{"compound": "Ta2C", "space_group": "R-3m", "method": "AM05", "DOS near EF (about ±0.2 eV) [states/eV per atom]": 0.608, "⟨vF⟩ [10⁵ m/s]": 3.876}
{"compound": "TiN", "space_group": "P-6m2", "method": "DFT-LDA", "total magnetic moment per atom [μ_B/atom]": 0.09}